Simulation summary

| formula | symmetry | case | method | result |
|---|---|---|---|---|
| monoclinic Y₆Si₃Te₂S | C2/m | - | DFT-PBEsol | energy of formation -1.21 eV/atom |
| rhombohedral TaNb₄ | R3̄m | fixed TaMo₄ cell | DFT-r2SCAN | lowest optical phonon at the zone centre (negative if imaginary) 135.3 cm⁻¹ |
| NbP2 | Immm | - | HSEsol | density of states within about 0.2 eV of the Fermi level 0.075 states/eV per atom |
| CaPtSi | P4/nmm | - | GAM | volume 20.5 Å³/atom |
| orthorhombic In₂Ga₄PAs₅ | Pmm2 | - | DFT-r2SCAN | hole mass (harmonic mean over directions) 0.116 m_e |
| BeZnGe2As4 | I-4 | - | SevenNet-l3i5 (machine-learned potential) | energy of formation -0.18 eV/atom |
| K2NiF4-type barium orthostannate | - | +1% [001] uniaxial strain | DFT-HSE06 | calculated smallest direct gap 4.720 eV; energy relative to the unstrained cell 0.709 meV/atom; uniaxial stress, positive in tension 1.480 GPa |
| monoclinic Ca₃MnC₄ | C2/m | - | DFT-PBEsol | bulk modulus 69 GPa |